At the Hartree-Fock level, CuSe3ThTl (Cmcm) shows an energy at which optical absorption first reaches 10 per micrometre of 8.172 eV, a 589 nm reflectivity of 12.66 %, a n at 589 nm of 2.105, an imaginary part of the refractive index at 589 nm of 0.000, a n at 193 nm of 2.494 and an imaginary part of the refractive index at 193 nm of 0.000.